First-principles data

| Compound | Space group | Method | Formation energy from the elements [eV atom⁻¹] |
|---|---|---|---|
| CaSb2 | #11 | r2SCAN+rVV10 | -0.73 |
| V12WAl3 | #47 | r²SCAN | -0.14 |